tetragonal SiTaZr (I4/mmm, no. 139) by HSE -> min. optical phonon freq. at Γ (imag. as negative) 139.6 cm-1
rhombohedral Ag2Se2Sr (R-3m, no. 166) by GGA-PBEsol -> min. optical phonon freq. at Γ (imag. as negative) 66.11 cm-1
tetragonal BaN2Si (I-42d, no. 122), +1.6% biaxial strain in the (110) plane by HSE -> min. optical phonon freq. at Γ (imag. as negative) 65.34 cm-1
rhombohedral As2CdLi2Zn (R3m, no. 160) by PET-MAD-S 1.6 (machine-learned potential) -> min. optical phonon freq. at Γ (imag. as negative) 62.29 cm-1, Tr(κL)/3 at 300 K 3.212 W m⁻¹ K⁻¹, in-plane (⊥ c) lattice thermal conductivity at 300 K 3.316 W m⁻¹ K⁻¹, c-axis phonon thermal conductivity κph at T = 300 K 3.003 W m⁻¹ K⁻¹, direction-averaged lattice contribution to the thermal conductivity at 300 K with every element isotopically pure 3.256 W m⁻¹ K⁻¹